Within r2SCAN meta-GGA, hydrogen in an interstitial position in ScTiCu4 (space group P4/mmm, no. 123) is found to have a binding energy of one added H atom of 0.38 eV, a volume that one added H atom takes up of 0.7 Å³ and a change of the cell's net moment with one H atom added of 0.00 μB.

Within r2SCAN meta-GGA, Li4Si2S3 (space group P-3m1, no. 164) is found to have a formation energy of -1.11 eV per atom.

a LaBSe3(100) slab (space group P2_1/c, no. 14) was studied in r2SCAN+rVV10, where its ionization energy equals 6.34 eV.

Rb2CuHS2 (space group P2_1/m, no. 11) was studied in r2SCAN+rVV10, where its density equals 3.02 g/cm³, its energy above competing phases equals 22 meV/atom and its cohesive energy equals 3.25 eV/atom.

BaCu2 (space group P6/mmm, no. 191) was studied in DFT (PBE), where its density equals 5.82 g/cm³, its cohesive energy equals 3.01 eV/atom and its states at Fermi level equals 0.45 per eV per atom.

a NaLa8H8S6(0001) slab (space group R3m, no. 160) was studied in r2SCAN meta-GGA, where its surface energy equals 0.53 J/m².

Within HSE06 hybrid DFT, Ba2CuO2Cl (space group R-3m) is found to have a calculated least direct gap of 3.89 eV.

Within PBEsol interface line-up with HSE06 oxide band edges, TaC/HfO2 (2.1 nm)/SiO2 (0.5 nm) with 3 N in the oxygen plane and 3 Ru in the contact plane is found to have an effective work function of 4.47 eV.

TlSc2InS4 (space group P-6m2, no. 187) was studied in r2SCAN+rVV10, where its calculated least direct gap equals 1.78 eV.

As measured, RbCl (NaCl structure, Fm-3m) has a band gap of 8.5 eV. CsCl-type RbCl was studied in DD-r2SCANH with spin-orbit coupling, where its calculated band gap equals 8.63 eV.

Li12Te5I2 (space group R-3m) was studied in r2SCAN+rVV10, where its formation energy equals -1.21 eV per atom.

Within r2SCAN meta-GGA, LaGaGe (space group I41md) is found to have a volume of 23.4 Å³ per atom.